zirconium oxide (Pca2$_{1}$, No. 29), Cl$_{i}$ center by r2SCAN -> Bader charge of the Cl atom (defect charge -4) -0.70 e